Q: What does r2SCAN+U shifted to the HSE06 gap give for Mg2FeTaO6 (P21/m)?
A: The refractive index n (λ → ∞) is 2.09, the high-frequency relative permittivity is 4.38, the optical constant n at 589 nm is 2.16, the optical anisotropy Δn in the long-wavelength limit is 0.029, the Δn at 589 nm is 0.028 and the constringence is 22.

Task: estimate the DFT (r2SCAN) result for Co2Mg3Si (No. 227).
Answer: unscreened plasma frequency 1.81 eV, √⟨v_F²⟩ 1.98 ×10⁵ m/s and ρ·λ 31.6 ×10⁻¹⁶ Ω m²

Task: estimate the r2SCAN+rVV10 result for C5H6AgClN2O4 (P-1).
Answer: formation energy -0.10 eV per atom

Task: estimate the hybrid DFT (HSE06) result for C16H13Cl2P (No. 2).
Answer: computed bandgap energy 2.78 eV

Q: What does DFT (r2SCAN) give for Zr3Cu2Ga4 (C2/m) (remark: metallic, and in good metals electrons carry most of the heat)?
A: The B/G is 1.72, the speed of longitudinal sound waves is 5.50 km s⁻¹, the transverse sound velocity is 3.15 km s⁻¹, the average sound speed v_avg is 3.50 km s⁻¹, the characteristic Debye temperature Θ is 407 K and the κph,min is 1.0 W/mK.

Q: What does DFT (r2SCAN) give for MoVNbTi (No. 216)?
A: The volume per atom is 16.2 Å³/atom.

Task: estimate the DFT (r2SCAN) result for anticotunnite magnesium germanide.
Answer: volume per atom 19.9 Å³/atom

Task: estimate the DFT (r2SCAN) result for Ga4AgPdSc2 (No. 38).
Answer: interband ε2 at 3 eV 14 and interband ε2 at 5 eV 8.5

Task: estimate the r2SCAN+rVV10 result for ordered K0.5Na1.5ThTe3 (No. 12).
Answer: mean Bader effective charge QB of K 0.77 e, mean Bader effective charge QB of Na 0.86 e, mean Bader effective charge QB of Th 2.05 e and mean Bader effective charge QB of Te -1.24 e

Task: estimate the DFT (r2SCAN) result for PtCu2Zn5 (I4/mmm).
Answer: occupation n_5d per Pt atom 9.4, occupied Pt 5d band centre relative to EF -3.76 eV, occupation n_3d per Cu atom 9.8, occupied Cu 3d band centre relative to EF -3.50 eV, occupation n_3d per Zn atom 10 and occupied Zn 3d band centre relative to EF -7.86 eV

Task: estimate the r2SCAN+rVV10 shifted to the HSE06 gap result for Pb5BaS6 (No. 12).
Answer: computed absorption edge offset above Eg 0.25 eV, E_onset (direct absorption, α = 10/μm) 2.30 eV, linear absorption coefficient (direct transitions, 589 nm) 4.9 per μm and ideal PCE at 0.5 μm absorber thickness (direct transitions only) 24.4 %

Task: estimate the hybrid DFT (HSE06) result for NaCa2InF8 (Pmmm).
Answer: computed lowest direct bandgap 6.17 eV and computed fundamental gap including spin–orbit effects 6.18 eV